DFT results

monoclinic ordered ZnS0.75Se0.25(010) slab (space group Cm, monoclinic), t_film = 9.8 Å | DFT (PBE) | average distance from each atom to its closest neighbor 2.327 Å | film thickness t from the outermost nuclear positions 8.359 Å | shortest interatomic distance 2.270 Å